First-principles data

According to r²SCAN+rVV10, the reaction In-O + NH3 → In-NH2 + H-O of one molecule with one In-O bond in amorphous InGaZnO4 (at one 2.19 Å bond picked as typical, with the attacked In bonded to 6 O, and the leaving O to 4 In at angles of 108°, 112° and 139° to the bond, in the product) (remark: a learned potential made the glass; other bonds change too; the attacked bond doesn't fully break) has a net atomic charge on the attacked In (Bader) of 1.96 e, a Bader charge on the leaving O atom of -1.28 e, an atoms-in-molecules (AIM) net charge of the molecule's nitrogen of -1.30 e and a net atomic charge of the transferred H from Bader analysis of 0.60 e.